Calculated properties

1. Ti3Mo2 [R-3m, rhombohedral]: SevenNet-0 (machine-learned potential) Hill-averaged shear modulus GH 30.10 GPa, Hill Young's modulus EH 85.36 GPa, elastic stiffness coefficient c11 209.1 GPa, elastic stiffness coefficient c12 154.2 GPa, elastic stiffness coefficient c13 149.8 GPa, elastic stiffness coefficient c33 232.5 GPa
2. CdAl2S4 [R-3m, rhombohedral], on the lattice of MgAl2S4: GW (G₀W₀@r2SCAN) computed smallest direct gap 3.080 eV [observed: unstrained CdAl2S4 (tetragonal, I-4): band gap = 4.2 eV (approximate)]
3. Rb2HfCl4Br2 [I4/mmm, tetragonal]: HSE (remark: doubtful) hole eff. mass (directional harmonic avg.) 1.362 m_e
4. NaInCl4 [I-4, tetragonal]: HSE (remark: doubtful: it relaxed to a cell whose proportions differ from the given one's by over 8%) computed energy band gap 5.48 eV